Q: What does PBEsol+D3 give for delafossite CuInO2 (R-3m) (+1.6% biaxial strain in the (11-20) plane, other dimensions held)?
A: The energy difference ΔE with respect to the unstrained lattice is 7.511 meV atom⁻¹ and the mean biaxial stress (tension positive) is 5.299 GPa.

Task: estimate the r2SCAN+D3(BJ) result for W$_3$NbS$_7$Se (P3m1, #156) (under biaxial strain of +1% in the (0001) plane).
Answer: theoretical band gap 0.00 eV

Q: What does PBE give for strontium magnesium tungstate (I4/m, #87) (+1.6% axial strain along [001] at fixed cross-section)?
A: The conduction-band effective mass is 1.32 m_e.

Task: estimate the PBE result for Ga3AlO6 (Cm) (+1.5% uniaxial strain along [001]).
Answer: directionally averaged hole effective mass (harmonic mean) 3.402 m_e, energy difference ΔE with respect to the unstrained lattice 1.594 meV atom⁻¹ and uniaxial stress (tension positive) 3.370 GPa